r2SCAN gives Rb2Se2O7 (P1) a formation energy of -1.19 eV per atom.

HSE06 gives Fe11O16 (Pm) a formation energy of -1.69 eV per atom.

r2SCAN predicts that ZrTe (I41md) has a formation energy of -1.03 eV per atom.

r2SCAN predicts that SrPtSe2 (C2/m) has a formation energy of -1.15 eV per atom.

r2SCAN+rVV10 gives Zr2SnO6 (P321) a formation energy of -3.10 eV per atom.

r2SCAN+rVV10 predicts that β-NiAs2 has a formation energy of -0.30 eV per atom.

r2SCAN+U gives Ca3Co3Fe2O12 (I41/acd) a formation energy of -1.85 eV per atom.

r2SCAN gives Hf3Ta2InGaSi (P21/m) a formation energy of -0.48 eV per atom.

r2SCAN+U predicts that Ti11V13O54 (P-1) has a formation energy of -2.67 eV per atom.

r2SCAN+U gives TiRuO4 (P21/c) a formation energy of -2.16 eV per atom.

r2SCAN gives YBO3 (Pnma) a formation energy of -3.33 eV per atom.

r2SCAN gives YPO4 (P-4m2) (no spin) a formation energy of -3.11 eV per atom.

r2SCAN+rVV10 predicts that AgHg2GaTe4 (I-42m) has a formation energy of -0.23 eV per atom.

r2SCAN predicts that AuBO2 (I-4m2) has a formation energy of -1.34 eV per atom.

r2SCAN+rVV10 gives Mn2VS3 (R-3c) a formation energy of -1.17 eV per atom.

PBEsol gives MnV2N3 (Amm2) a formation energy of -0.99 eV per atom.

r2SCAN gives WBeB (P-62m) a formation energy of -0.29 eV per atom.

Experimentally, Ta3Si (P42/n) has a formation enthalpy of -36.9 kcal/mol (298 K). r2SCAN predicts that Ta3Si (Pnma) has a formation energy of -0.49 eV per atom.

r2SCAN+rVV10 predicts that Pd2O(SO4) (P222) has a formation energy of -0.94 eV per atom.

r2SCAN+rVV10 predicts that Ga2GeTe4 (C2) has a formation energy of -0.22 eV per atom.

r2SCAN gives TlAuS2 (P4/mbm) a formation energy of -0.25 eV per atom.

As measured, P4S3 (Pnma) has a formation enthalpy of -224.6 kJ/mol (298 K). r2SCAN+rVV10 gives P4S3 (R3m) a formation energy of -0.15 eV per atom.

When AlPO4 (phase not stated) is measured, the formation enthalpy is -1733.8 kJ/mol (single crystal, 298 K). r2SCAN gives low-cristobalite AlPO4 a formation energy of -2.85 eV per atom.

r2SCAN predicts that Ba3TeS2 (Pnma) has a formation energy of -2.29 eV per atom.